Simulation summary

cesium gold iodide Cs3Au2I (P4/mmm), Zn_{Au} defect, dopant: Zn, 12.5%
functional: HSE06
remark: doubtful: a missing or small moment may come from starting with too little spin, or none
calculated width of the largest electronic gap close to E_F: 1.584 eV
net spin magnetisation per cell: 0.000 μB
maximum site-projected spin moment: 0.000 μB

Cs2Cd2SPo2 (C2/m), neutral V_{Cd} defect, 28-atom host supercell, chemical potentials taken from the elemental phases
functional: PBEsol+D3(BJ)
remark: doubtful: it includes the strain energy of another functional's geometry
E_f: 2.31 eV

ordered Cd0.25Hg0.5Zn0.25Te (P-4m2), neutral V_{Te} defect (next to 2 Cd and 2 Hg), 32-atom simulation cell
functional: HSE06
calculated width of the largest electronic gap close to E_F: 1.057 eV
calculated occupied-unoccupied gap: 1.057 eV

Pd2Si (P4/nmm), Al substituting for Si, 1 in 8
functional: r2SCAN
DOS within ~0.4 eV of E_F: 0.149 states/eV per atom

CdZn4S3Te2 (Imm2), (010) surface, 4.1 Å film
functional: PBEsol
E_surf: 0.31 J m-2

Y-Pt-Au compound Y5PtAu4 (P4/mmm), (101) surface, 10.4 Å thin film
functional: HSE06
remark: doubtful: it includes the strain energy of another functional's geometry
E_surf: 1.27 J m-2

Zr4BN2 (P2_1/m), P_{N} defect, sublattice concentration 1/8
functional: HSE06
substitutional energy: 1.96 eV

YSi3 (I4/mmm)
functional: HSE06
DOS within ~0.4 eV of E_F: 0.298 states/eV per atom

V-Mo-Au compound V2MoAu (P4/mmm), Hg_{Au} defect, sublattice concentration 1/8
functional: HSE12s
DOS within ~0.4 eV of E_F: 0.837 states/eV per atom

HfZrN2 (P-6m2)
functional: r²SCAN+SOC
enthalpy of formation: -1.88 eV per atom

Sc-Rh-Ni compound ScRhNi4 (F-43m), neutral Sc_{Rh} defect, 24-atom host supercell, chemical potentials taken from the elemental phases
functional: r2SCAN
E_f: -1.51 eV

L21 NbCo2Al, Mo_{Nb} defect, sublattice concentration 1/8
functional: r2SCAN
unit-cell parameter a: 5.927 Å
average bond length at the dopant site (8 nearest neighbors): 2.542 Å
relative variation of the volume per atom: -0.412 %

iridium sulfide Ir2S3 (Pbcn), (010) surface, 9.0 Å thin film
functional: r2SCAN
IP: 5.43 eV

trigonal Ge4Sb2Te7, Bi_{Te} defect (site 4 of 4), sublattice concentration 1/28
functional: HSE06
remark: doubtful: it includes the strain energy of another functional's geometry
substitutional energy: 1.14 eV

ordered GaAs0.5Sb0.5 (Pmn2_1), (100) surface, 10.4 Å thin film
functional: PBEsol
E_surf: 0.58 J m-2

NbN (P-62m), Ta substituting for Nb (3-fold site), 1 in 18
functional: MACE-MPA-0 (machine-learned potential)
substitutional energy: -0.16 eV

InGaBSb3 (Imm2)
functional: PET-MAD-S 1.6 (machine-learned potential)
bulk modulus B: 58 GPa

Y2Pt9Sb (P4/mmm), Bi substituting for Sb, 1 in 4
functional: HSE06
remark: doubtful: it includes the strain energy of another functional's geometry
substitutional energy: 0.72 eV

Au-Ag-In compound Au3Ag5In4 (P3m1), neutral Ag_{In} defect (site 2 of 4), 48-atom simulation cell
functional: PBEsol
DOS within ~0.4 eV of E_F: 0.290 states/eV per atom

Ir-Co-Ru compound Ir12CoRu2 (I4/m)
functional: PET-OMat-S (machine-learned potential)
VRH shear modulus G: 207.2 GPa
isotropic Young's modulus in the Voigt–Reuss–Hill (VRH) scheme: 510.3 GPa
C11: 562.8 GPa
C12: 178.2 GPa
C13: 210.6 GPa
C33: 527.5 GPa

ordered W0.4Mo0.6S1.2Se0.8 (Cm), neutral V_{W} defect (next to 3 S and 3 Se), 30-atom simulation cell
functional: PBEsol
maximum site-projected spin moment: 0.000 μB

Cs2Na3LiAs2 (Pm), K substituting for Na (next to 3 As, 1 Li and 2 Na), 1 in 12
functional: r2SCAN
unit-cell parameter a: 7.265 Å
b-axis lattice constant: 4.979 Å
c lattice constant: 7.178 Å
average bond length at the dopant site (6 nearest neighbors): 3.316 Å
relative variation of the volume per atom: 0.449 %

MgZr, (001) film, about 10 Å thick ({100} on the underlying cubic axes), with Zn for the outermost Mg
functional: PBEsol
DOS within ~0.2 eV of E_F: 1.194 states/eV per atom

Ca-Pd-Ga compound Ca2Pd6Ga (C2/m)
functional: r²SCAN+rVV10
DOS within ~0.4 eV of E_F: 0.351 states/eV per atom

Cu2HgSnTe4 (Fmm2)
functional: PBEsol
unit-cell parameter a: 8.761 Å
b-axis lattice constant: 8.786 Å
c lattice constant: 12.25 Å
density: 6.738 g/cm^3
average nearest-neighbour interatomic distance: 2.616 Å
average distance d_avg from Cu to the 4 nearest atoms: 2.552 Å
experimental value: Cu2HgSnTe4 (tetragonal, I-42m): density = 6.7539 g/cm³ (calculated from lattice parameters, X-ray diffraction)

cobalt nickel boride Co2NiB (C2), Cu_{Ni} defect, sublattice concentration 1/8
functional: PBEsol
DOS within ~0.4 eV of E_F: 1.012 states/eV per atom
spin polarization around the Fermi energy: -49.46 %
net spin magnetisation per cell: 19.92 μB
maximum site-projected spin moment: 1.452 μB

MnPdGa2 (P4/mmm)
functional: PET-OMat-S (machine-learned potential)
enthalpy of formation: -0.35 eV per atom

PdAuIn2 (P4/mmm)
functional: r²SCAN+SOC
remark: doubtful: it includes the strain energy of another functional's geometry
enthalpy of formation: -0.33 eV per atom

Ca-Au-Zn compound CaAu2Zn5 (Immm), (010) surface, 11.1 Å thin film
functional: r2SCAN
work function: 3.93 eV

YScO4 (Cm), (010) surface, 3.5 Å film
functional: vdW-DF3-opt1
remark: doubtful: it includes the strain energy of another functional's geometry
E_surf: 1.35 J m-2

manganese tungsten oxide MnWO4 (P-1), neutral V_{W} defect, 36-atom host supercell, chemical potentials taken from the elemental phases
functional: PBEsol
E_f: 3.98 eV

Li6S2Se (I4/mmm), (101) surface, 4.0 Å film
functional: PBEsol
electron affinity χ: 1.70 eV